r2SCAN+rVV10 gives a freestanding (101)-oriented tetragonal Hf$_{0.5}$Zr$_{0.5}$O$_{2}$ (P42/nmc) thin film with a thickness of 5 cation layers (2 H$_{2}$O adsorbed on each side of the slab per 45 Å² cell, Hf and Zr on alternating planes, indexed to a 3.6 × 3.6 × 5.2 Å bulk cell) (remark: not checked against measurements; it may have no barrier to the lower form; only metastable) a tensile surface stress along the 7.16 Å in-plane lattice vector (compression negative) of 1.92 N/m, a surface stress component perpendicular to the 7.16 Å axis (positive in tension) of 1.31 N/m and an unsigned shear surface stress along the cell's 7.16 Å side of 0.65 N/m.